First-principles data

cristobalite-like germanium diselenide in #122, Cu at an interstitial site
functional: DFT-HSE06
remark: this charge state isn't settled
dNN(Cu–Se) at q = +1: 2.46 angstrom
dNN(Cu–Se) at q = -1: 2.35 angstrom

3R-indium monoselenide, Cu at an interstitial site
functional: DFT-HSE06
dNN(Cu–Se) at q = +1: 2.32 angstrom

zinc-blende ZnSe in F-43m, Cu on Zn's site
functional: DFT-r2SCAN
dNN(Cu–Se) at q = 0: 2.43 angstrom
off-centre displacement of the Cu atom at charge 0: 0.01 angstrom

Cu on Pt's site in free-standing monolayer 1T-PtSe2
functional: DFT-HSE06
remark: such sites, shapes and spins missed their lab check
minimum Cu–Se distance for defect charge -1: 2.53 angstrom
QB(Cu) at q = -1: 0.58 e
total spin magnetization for charge state -2: 1 Bohr magnetons
minimum Cu–Se distance for defect charge -2: 2.49 angstrom
QB(Cu) at q = -2: 0.60 e